crystal  symmetry  system  method  result
Sc3InGa2N6  Cm  neutral N-site vacancy (V_{N}) (site 2 of 6), 24-atom supercell, elemental reference states  PET-OMAD-S (machine-learned potential)  defect formation enthalpy ΔHf 1.76 eV
MgSn3O4  I4mm  -  LDA  average electron effective mass 0.31 m0
In2Al5(100)  C2/m  4.5 Å thick film  PET-OMat-S (machine-learned potential)  surface formation energy 0.78 J m-2
In2BP2As(100)  I-4m2  3.8 Å thick film  PBEsol  IP 4.35 eV